Calculations on a neutral vacant boron site in thorium hexaboride (space group Pm-3m, #221) (28-atom host supercell) with AM05 yield a density of states within about 0.4 eV of the Fermi energy of 0.186 states/eV per atom.

With GGA-PBE, we obtain for substitutional bismuth on the silicon site in WSiC2 (space group P63mc, #186) (25% Bi doping) a density of states within about 0.4 eV of the Fermi energy of 0.341 states/eV per atom.

Calculations on a neutral Rh-on-Cu antisite (next to 8 Al, 5 Cu and 1 Rh) in RhCu5Al6 (space group Pmmm) (24-atom cell) with r²SCAN yield a density of states within about 0.4 eV of the Fermi energy of 0.232 states/eV per atom.

With GGA-PBEsol, we obtain for HfZr2N3 (space group P-3m1) a density of states within about 0.4 eV of the Fermi energy of 0.269 states/eV per atom.

With GGA-PBEsol, we obtain for substitutional silver on the copper site in beta-PdCu (site fraction 1/16) a density of states within about 0.4 eV of the Fermi energy of 0.649 states/eV per atom.

With vdW-DF-C09, we obtain for WMo (space group Cmmm) (remark: doubtful) a density of states within about 0.4 eV of the Fermi energy of 0.556 states/eV per atom.

Calculations on substitutional niobium on the tantalum site in TiTaCN (space group R3m, #160) (site fraction 1/7) with rev-vdW-DF2 yield a density of states within about 0.4 eV of the Fermi energy of 0.330 states/eV per atom.

With LAK, we obtain for Ba2TiNbS6 (space group P-3m1) (remark: doubtful: the average over energy may be far from the value at the Fermi level itself, and can even change the other way) a density of states within about 0.4 eV of the Fermi energy of 0.107 states/eV per atom.

Calculations on substitutional cobalt on the nickel site (next to 3 Au, 1 Cu, 6 Ni and 4 Sn) in Ni4AuCuSn2 (space group R-3m, #166) (25% Co doping) with GGA-PBEsol yield a density of states within about 0.4 eV of the Fermi energy of 0.729 states/eV per atom.

With LDA, we obtain for substitutional carbon on the arsenic site (next to 2 Al, 2 Ga and 2 Sc) in ScGaAl2As4 (space group I4/mmm, #139) (site fraction 1/16) a density of states within about 0.4 eV of the Fermi energy of 0.360 states/eV per atom.

With r²SCAN, we obtain for a neutral vacant hafnium site in ordered Hf0.5Ti0.5N (space group Pmmn, #59) (32-atom host supercell) a density of states within about 0.4 eV of the Fermi energy of 0.357 states/eV per atom.

Calculations on substitutional tantalum on the niobium site in NbW2CN2 (space group Cm, #8) (25% Ta doping) with GGA-PBEsol yield a density of states within about 0.4 eV of the Fermi energy of 0.278 states/eV per atom.

Calculations on a freestanding sheet of ordered NbTe1.5S0.5 with r²SCAN+rVV10 yield a density of states within about 0.4 eV of the Fermi energy of 0.617 states/eV per atom.

With WC, we obtain for CaRh2 (space group Fd-3m) a density of states within about 0.4 eV of the Fermi energy of 1.029 states/eV per atom.

With r²SCAN+rVV10, we obtain for a neutral vacant lithium site (site 1 of 6) in Li7Pb2 (space group Cmmm, #65) (36-atom host supercell) a density of states within about 0.4 eV of the Fermi energy of 0.180 states/eV per atom.

Calculations on a neutral Si vacancy (site 2 of 4) in Pt3PdSi4 (space group Pm) (32-atom cell) with GGA-PBE yield a density of states within about 0.4 eV of the Fermi energy of 0.241 states/eV per atom.

Calculations on Hf3S2Se3Te (space group P3m1, #156) with rev-vdW-DF2 (remark: doubtful) yield a density of states within about 0.4 eV of the Fermi energy of 0.144 states/eV per atom.

Calculations on Sn2Ge3Si3 (space group P1) with r²SCAN yield a density of states within about 0.4 eV of the Fermi energy of 0.043 states/eV per atom.

Calculations on a freestanding sheet of ordered Mo0.75W0.25Te2 with rSCAN yield a density of states within about 0.4 eV of the Fermi energy of 0.221 states/eV per atom.

With r²SCAN+rVV10, we obtain for ordered Zr0.4Ti0.6N (space group R-3m, #166) a density of states within about 0.4 eV of the Fermi energy of 0.377 states/eV per atom.

Calculations on substitutional phosphorus on the carbon site (site 2 of 3) in WTi4C5 (space group R-3m, #166) (6.67% P doping) with GGA-PBEsol yield a density of states within about 0.4 eV of the Fermi energy of 0.284 states/eV per atom.

Calculations on Janus PtSSe (space group P3m1) with optB88-vdW (remark: doubtful) yield a density of states within about 0.4 eV of the Fermi energy of 0.186 states/eV per atom.

With LDA, we obtain for a neutral tantalum interstitial in Ta5NbN3 (space group Cm, #8) (27-atom host supercell) a density of states within about 0.4 eV of the Fermi energy of 0.433 states/eV per atom.

With GGA-PBE, we obtain for a neutral Co vacancy in Ta2CoNiSi2 (space group R3m) (24-atom cell) a density of states within about 0.4 eV of the Fermi energy of 0.292 states/eV per atom.

With LDA, we obtain for Ge substituting for Si (next to 4 Hf and 4 Si) in C49 HfSi2 (space group Cmcm) (5% Ge) a density of states within about 0.4 eV of the Fermi energy of 0.251 states/eV per atom.

Calculations on substitutional gallium on the aluminum site in Nb2AlC MAX phase (space group P63/mmc, #194) (25% Ga doping) with GGA-PBE yield a density of states within about 0.4 eV of the Fermi energy of 0.391 states/eV per atom.

With r²SCAN+D3(BJ)-ATM, we obtain for TiNbCN (space group P-1, #2) a density of states within about 0.4 eV of the Fermi energy of 0.339 states/eV per atom.

Calculations on Sn3MoO8 (space group Immm, #71) with LDA yield a density of states within about 0.4 eV of the Fermi energy of 0.296 states/eV per atom.

With GGA-PBE, we obtain for substitutional phosphorus on the arsenic site in ordered In0.5Al0.5As0.5Sb0.5 (space group R3m, #160) (site fraction 1/7) a density of states within about 0.4 eV of the Fermi energy of 0.064 states/eV per atom.

With PW91, we obtain for LaAg (space group Pm-3m, #221) a density of states within about 0.4 eV of the Fermi energy of 1.115 states/eV per atom.

Calculations on P substituting for C in Ge2SiC (space group Pmm2) (25% P) with GFN1-xTB (tight binding) (remark: doubtful: the cells may differ in a second way, such as a distortion that only some of them made, so their differences needn't come from the stated change) yield a density of states within about 0.4 eV of the Fermi energy of 0.177 states/eV per atom.

Calculations on substitutional vanadium on the molybdenum site (site 1 of 3) in Mo3ReS8 (space group Pmm2, #25) (site fraction 1/6) with GGA-PBEsol yield a density of states within about 0.4 eV of the Fermi energy of 0.239 states/eV per atom.